Simulation summary

At the r2SCAN level, trigonal Rb3YB2O6 (P-3m1) shows a mean Bader basin volume (Rb) of 25.1 Å³, a mean Bader basin volume (Y) of 12.5 Å³, a mean Bader basin volume (B) of 1.7 Å³ and a mean Bader basin volume (O) of 16.8 Å³. According to r2SCAN, SrCa2Pd2Pt7 (R-3m) has an interband ε2 (0.5 eV) of 67, an interband ε2 (0.75 eV) of 44, an interband ε2 (1 eV) of 54, an interband ε2 (1.25 eV) of 35, an interband ε2 (1.5 eV) of 33 and an interband ε2 (2 eV) of 24. According to r2SCAN, rhombohedral GaRhNi2Sc4 (R-3m) has a formation energy of -0.7 eV per atom. At the r2SCAN+rVV10 level, triclinic C14H12MnN2O4S (P-1) shows a mean spins with what they induce (Mn) of 5 μB. According to r2SCAN, Cu8AuAl2 (C2/m) has an absorption of a small sphere in water (400 to 700 nm) of 23 μm²/μm³ and an absorption of a small sphere in water (700 to 1350 nm) of 1.4 μm²/μm³. According to r2SCAN, PtAlSn (F-43m) has an interband ε2 (0.5 eV) of 36, an interband ε2 (0.75 eV) of 10, an interband ε2 (1 eV) of 4.9, an interband ε2 (1.25 eV) of 3.5, an interband ε2 (1.5 eV) of 3.7 and an interband ε2 (2 eV) of 4.0. At the r2SCAN level, tetragonal Ga5IrRu4 (P4/mmm) shows a colour CIELAB (L*) of 66, a colour CIELAB (a*) of -3, a colour CIELAB (b*) of -9 and a colour CIELAB (C*) of 10. At the r2SCAN level, monoclinic Rh4Ni3Cr2 (C2/m) shows a bulk modulus of 199 GPa. At the r2SCAN level, cubic AlAg3F6 (Fm-3m) shows a mean Bader basin volume (Ag) of 19.5 Å³, a mean Bader basin volume (Al) of 2.9 Å³ and a mean Bader basin volume (F) of 12.9 Å³. At the r2SCAN level, CaAu2Ge2 (I4/mmm) shows a states at the Fermi level per eV per atom of its element (Ca 3d) of 0.22, a states at the Fermi level per eV per atom of its element (Au 5d) of 0.099, a states at the Fermi level per eV per atom of its element (Ge 4s) of 0.045 and a states at the Fermi level per eV per atom of its element (Ge 4p) of 0.33. At the r2SCAN level, hexagonal Fe6Nb7B8 (P6/m) shows a shear modulus of 175 GPa, a Young's modulus of 420 GPa, a Poisson ratio of 0.20, a density of 7.78 g/cm³, a hydrostatic bulk modulus of 233 GPa and a universal anisotropy index of 0.08. According to r2SCAN, MgAg9Zn2 (P4/mmm) has a permittivity at 633 nm (ε1) of -16 and a permittivity at 633 nm (ε2) of 2.8. According to r2SCAN, orthorhombic AuYSrS3 (Cmcm) has an electrons per atom (filled shells, Y 4d) of 1.9, an electrons per atom (filled shells, Au 5d) of 9.6, a band centre from the valence band top (filled shells, Au 5d) of -3.84 eV, an electrons per atom (filled shells, S 3p) of 4.9 and a band centre from the valence band top (filled shells, S 3p) of -2.67 eV. At the r2SCAN level, orthorhombic UCoTlS3 (Cmcm) shows a nearest neighbours (Co–S) of 2.27 Å, a nearest neighbours (U–S) of 2.71 Å and a nearest neighbours (Tl–S) of 3.26 Å. At the r2SCAN level, ZrIr6Zn5 (Cmmm) shows a mean Bader basin volume (Zr) of 11.0 Å³, a mean Bader basin volume (Ir) of 18.3 Å³ and a mean Bader basin volume (Zn) of 9.9 Å³. According to r2SCAN+rVV10, monoclinic InSb2Se (P21/m) has an elastic constant (C11) of 68.9 GPa, an elastic constant (C12) of 10.0 GPa, an elastic constant (C13) of 0.9 GPa, an elastic constant (C22) of 94.6 GPa, an elastic constant (C23) of 40.6 GPa and an elastic constant (C33) of 69.1 GPa.